compound & symmetry & system & theory & remark & result \\
\hline
Sr3VSi2O8 & P-3m1 & - & PBEsol+DMFT & - & largest local d moment surviving at long times in the paramagnet 2.920 Bohr magnetons; maximum instantaneous local moment of a d shell 2.996 Bohr magnetons \\
Hf$_3$S$_2$SeTe$_3$ & - & neutral S vacancy defect in a sheet, pure-element reservoirs, 36-atom supercell & hybrid DFT (HSE06) & doubtful: it includes the strain energy of another functional's geometry & formation enthalpy 4.27 eV \\
SrLa2InN & P2/m & Ge substituting for In, 1 in 6 & r²SCAN+SOC & - & DOS within ~0.4 eV of E$_F$ 0.423 states/eV per atom \\
C$_2$Hf$_3$N$_2$Ti & #12 & neutral Hf vacancy defect (site 4 of 4), 48-atom simulation cell & hybrid DFT (HSE06) & - & DOS within ~0.4 eV of E$_F$ 0.199 states/eV per atom \\
BaRh2SnAs & I4mm & P substituting for As, 1 in 5 & BEEF-vdW & doubtful: it includes the strain energy of another functional's geometry & substitution energy E$_{sub}$ -0.52 eV \\
RuIr$_6$Ga intermetallic & #123 & neutral Ru vacancy defect, 32-atom simulation cell & hybrid DFT (HSE06) & - & DOS within ~0.4 eV of E$_F$ 0.641 states/eV per atom \\
NbIr4Al5 & P4/mmm & - & SevenNet-l3i5 (machine-learned potential) & - & formation energy per atom -0.81 eV atom⁻¹ \\
AgCKO$_3$ & #73 & substitutional N on the O site (4-fold site), 1 out of 12 & r²SCAN+D3(BJ)-ATM & - & total spin magnetic moment of the cell 1 Bohr magnetons; maximum site-projected spin moment 0.412 Bohr magnetons \\